Formula; Space group; Case; Functional; Remark; Result
CaSnC2O6; R-3; -; LDA; -; "hole mass (harmonic mean over directions) 2.376 m_e; shear modulus (Hill average) 25.71 GPa; Young's modulus (Hill average) 70.21 GPa; elastic constant C11 159.4 GPa; elastic constant C12 80.17 GPa"
Sr2Ca2SiGe; #74; biaxial ε_∥ = +1.5%, (001) plane; WC; -; hole mass (harmonic mean over directions) 0.399 m_e
Si6H12N3OP; #160; -; r²SCAN+D3(BJ); doubtful; hole mass (harmonic mean over directions) 7.538 m_e
wurtzite copper hydride; -; biaxial ε_∥ = -1.2%, (0001) plane; PBEsol+D3; -; hole mass (harmonic mean over directions) 0.450 m_e
BaGa4O7; #31; biaxial ε_∥ = +1%, (001) plane; r2SCAN; -; "hole mass (harmonic mean over directions) 1.572 m_e; energy relative to the unstrained cell 0.564 meV/atom; mean in-plane stress, positive in tension 0.887 GPa"
Ta4Ru2NiPdSn4; #82; -; r²SCAN+rVV10; -; hole mass (harmonic mean over directions) 0.548 m_e
WMoO6; -; sheet, -0.8% biaxial strain in its plane; LDA+SOC; -; hole mass (harmonic mean over directions) 1.185 m_e
CaZnCdSeO6; R3; -; PBEsol; doubtful; hole mass (harmonic mean over directions) 4.748 m_e
Cs4CdZnPb2; C2/m; -; r2SCAN; -; hole mass (harmonic mean over directions) 0.818 m_e
1T-Lu2CCl2; -; -; mBEEF; -; hole mass (harmonic mean over directions) 1.064 m_e
double perovskite Ba2YSbO6; #225; under +4.5% shear between [110] and [001]; mBJ; -; hole mass (harmonic mean over directions) 1.780 m_e
Mg4Sn3GeAs8; P1; +1% uniaxial strain along [001]; PBEsol; -; "hole mass (harmonic mean over directions) 0.165 m_e; energy relative to the unstrained cell 0.419 meV/atom; uniaxial stress, positive in tension 0.548 GPa"
C2F6Zn; P21/c; at 2 GPa; HLE17; doubtful; hole mass (harmonic mean over directions) 4.413 m_e
CsNbO3; R3m; -; vdW-DF-cx; doubtful; hole mass (harmonic mean over directions) 2.094 m_e
Cs2CoSeSF; #8; +2% strain along the [11-20] axis, no transverse cell relaxation; HSE06; doubtful; hole mass (harmonic mean over directions) 1.252 m_e
Sn2HfSSe5; #156; -; LAK; -; hole mass (harmonic mean over directions) 0.610 m_e
MnZnGa4O8; F-43m; -; r2SCAN; doubtful; hole mass (harmonic mean over directions) 3.558 m_e
Bi2O3; P63mc; -; r2SCAN; -; hole mass (harmonic mean over directions) 2.698 m_e
Cs2Cu2HfTe4; #21; -; r2SCAN; -; "hole mass (harmonic mean over directions) 1.019 m_e; median energy of the optical transitions 4.623 eV"
silane (SiH4); #217; (111)-plane biaxial strain: -2.4%, cell clamped out of plane; rVV10; doubtful; hole mass (harmonic mean over directions) 1.179 m_e
C8H2I4O4; #12; pressurized to 4.5 GPa; LDA; -; hole mass (harmonic mean over directions) 0.654 m_e
Y2Si2O7; Fd-3m; -; BLYP; -; hole mass (harmonic mean over directions) 1.562 m_e
C4H7N3Se2; #14; -; r²SCAN+rVV10; doubtful: the cells may differ in a second way, such as a distortion that only some of them made, so their differences needn't come from the stated change; hole mass (harmonic mean over directions) 1.013 m_e
CaGa4O7; #15; +1.5% strain applied along the [010] axis; GLLB-SC; doubtful; hole mass (harmonic mean over directions) 2.063 m_e
NiPtO4; #164; -1% strain applied along the [0001] axis; r²SCAN+rVV10; -; "hole mass (harmonic mean over directions) 2.473 m_e; energy relative to the unstrained cell 0.152 meV/atom; uniaxial stress, positive in tension -0.454 GPa"
CaSnTeO6; #149; +2% strain applied along the [1-100] axis; PBEsol; -; "hole mass (harmonic mean over directions) 3.392 m_e; energy relative to the unstrained cell 2.703 meV/atom; uniaxial stress, positive in tension 3.363 GPa"
Ga2Al3NP4; R3m; -; LDA; doubtful: the gap is so narrow that the bands may be inverted; hole mass (harmonic mean over directions) 0.255 m_e
AsN9; #148; using the SbN9 cell parameters; MVS; -; hole mass (harmonic mean over directions) 2.419 m_e
NaAs3O4I2; #38; pressurized to 2 GPa; PBEsol+D3(BJ); -; hole mass (harmonic mean over directions) 0.521 m_e
germanium disulfide (GeS2); #137; pressurized to 3 GPa; rVV10; doubtful; hole mass (harmonic mean over directions) 1.270 m_e
orthorhombic barium titanate; -; under +1.8% shear between [001] and [010]; TASK; doubtful; hole mass (harmonic mean over directions) 1.319 m_e
C3H12InN; #160; -; rVV10; doubtful; hole mass (harmonic mean over directions) 2.453 m_e